Calculated properties

PdTiS2 (#187); GGA-PBEsol; E_form: -0.95 eV/atom
Al5NPAs3 (#160); HSE; E_form: -0.56 eV/atom
NbTa4CrSi6 (#10); PET-OMat-S (machine-learned potential); E_form: -0.01 eV/atom
CuNi (#5); SevenNet-0 (machine-learned potential); E_form: 0.02 eV/atom